First-principles data

Compound & Space group & Functional & Remark & Result \\
\hline
MgSiO2(TeO3) & Pbcn & r2SCAN+rVV10 & - & volume 14.6 Å³/atom \\
AlMn$_{6}$Ti$_{4}$Ge & P-3m1 & PBEsol & - & volume 12.8 Å³/atom \\
MnFe4N5 & Imm2 & r2SCAN & - & bulk modulus 161 GPa \\
Al$_{3}$C$_{2}$ & P-3m1 & r2SCAN & - & density 2.91 g/cm³; energy above competing phases 22 meV/atom; cohesive energy 5.38 eV/atom; states at Fermi level 0.02 per eV per atom \\
C15 TiCo2 & Fd-3m & r2SCAN & - & formation energy -0.22 eV/atom \\
UAgSmO$_{5}$ & R-3m & r2SCAN & - & formation energy -2.82 eV/atom \\
TiCrZnSe$_{3}$S & Cm & r2SCAN+rVV10 & the magnetic order is undecided & largest atomic moment 2.89 μB; magnetisation 0.29 T; lead of parallel spins over the best other order 0.0 meV per magnetic atom \\
ZnCuAgGeTe$_{4}$ & I-4 & r2SCAN+rVV10 & - & density 5.99 g/cm³; energy above competing phases 24 meV/atom; cohesive energy 3.04 eV/atom \\
AlCo$_{2}$Ti$_{5}$C$_{5}$ & P4/mmm & PBEsol & - & magnetic moment 0.00 μB/atom \\
Mn$_{2}$Ba$_{2}$O$_{5}$ & C2 & HSE06 & - & mean altermagnetic splitting in HSE06 0.042 eV \\
Ta$_{6}$GeBi & Pmma & r2SCAN & - & volume 19.5 Å³/atom \\
PaTh$_{3}$La$_{3}$O$_{13}$ & R3m & r2SCAN & - & magnetic moment 0.00 μB/atom \\